The recoil ejection of AlCl from the surface of rearranged amorphous Al2O3 with OH, then modified by adding 0.9 HCl per nm² (kick along the outward normal to the group fragment of 1 Al and 1 Cl as a whole, which has 4 Al-O bonds to the surface and whose Al lies 2.50 Å below the highest atom, 1.11 nm² cell at 0 K, one trajectory after a recoil of 20.39 eV) was studied in r2SCAN molecular dynamics (remark: a learned potential made the glass), where its rise of the fragment of 1 Al and 1 Cl (at 6.83 fs) equals 0.54 Å, its rise of the fragment of 1 Al and 1 Cl (at 13.87 fs) equals 1.05 Å, its rise of the fragment of 1 Al and 1 Cl (at 21.32 fs) equals 1.54 Å, its rise of the fragment of 1 Al and 1 Cl (at 30.93 fs) equals 2.07 Å, its rise of the fragment of 1 Al and 1 Cl (at 41.42 fs) equals 2.56 Å and its rise of the fragment of 1 Al and 1 Cl (at 53.42 fs) equals 3.06 Å.